When a substrate-free HfO₂ film with a thickness of 6 cation layers, cut parallel to the (001) plane of the polar Pca21 crystal (P along c, 1 Cl⁻ added to the P+ surface and 1 H⁺ to the P− surface per 26 Å²) is calculated with HSE06 on r²SCAN+rVV10 geometries (remark: not checked against measurements), the surface formation energy (mean of both faces, relative to the crystal and free HCl at 0 K) is 1.2 J/m2, the energy with respect to the bulk monoclinic (P21/c) phase and isolated HCl at 0 K is 391.5 meV per cation and the polymorph energy of the bulk from which the slab was cut, measured from the monoclinic (P21/c) bulk is 72.4 meV per cation.
When a free-standing (110) film of 8 cation layers cut from monoclinic (P21/c) ZrO2 (2×1 cell, bare) is calculated with r²SCAN+rVV10 (remark: not checked against measurements), the surface formation energy (mean of both faces) is 1.7 J/m2, the energy measured from that of the bulk P21/c monoclinic structure is 514.5 meV per cation and the magnitude of the vacuum-level step across the film is 0.00 eV.
We ran LDA on r²SCAN+rVV10 geometries on a substrate-free Hf₀.₅Zr₀.₅O₂ film with a thickness of 6 cation layers, cut parallel to the (100) plane of the polar Pca21 crystal (P ∥ c, alt. Hf/Zr planes, O swapped for NH on both sides, 1 per side per 26 Å²) (remark: not checked against measurements) and found that its surface formation energy (mean of both faces, relative to the crystal and free NH3 and H2O at 0 K) is 2.4 J/m2, its energy above the monoclinic bulk (space group P21/c), with NH₃ and H₂O referenced to the free molecules at 0 K is 688.5 meV per cation, its polymorph energy of the bulk from which the slab was cut, measured from the monoclinic (P21/c) bulk is 43.3 meV per cation and its ΔE_rxn of the bare slab with NH₃, evolving H₂O, per O exchanged for NH (negative if exothermic) is 0.971 eV.